fluorinated Ia-3 In2O3(111) carrying 10.1 F per square nanometre, etch step *InF3 + HF(g) → *InF3-F + H (on 1 O) (HF splitting its H-F bond), at a site with one In that starts bonded to O at 2.09, O at 2.17, O at 2.29, F at 2.11, F at 2.16 and F at 2.24 Å, 1.78 nm² cell by r2SCAN+rVV10 (remark: a surface atom is also pulled from its site; the surface has many forms, and lower ones may exist) → d(In–F) of the new bond in the product 1.98 Å